DFT results

We ran PBEsol ΔSCF on r2SCAN geometries on a Ca–Y defect pair (Ca_Al–Y_Al) in alpha-Al2O3 (R-3c, no. 167) (charge -1, atom: Y with 9 O at 2.04 to 3.07 Å, part of the defect) (remark: such values missed their lab check, which had only other elements) and found that its Y 3d XPS chemical shift vs. Y on the Al site (q = 0) is -0.45 eV.

We ran HSE06 ΔSCF on r2SCAN geometries on a Ta–Y defect pair (Ta_Hf–Y_Hf) in ordered Hf0.5Zr0.5O2 (Pc, no. 7) (polar orthorhombic phase, Hf and Zr in alternate (001) planes, charge 0, atom: Y with 7 O at 2.15 to 2.35 Å, part of the defect) (remark: such values missed their lab check, which had only other elements) and found that its Y 3d XPS chemical shift vs. Y on the Hf site (q = -1) is 0.24 eV.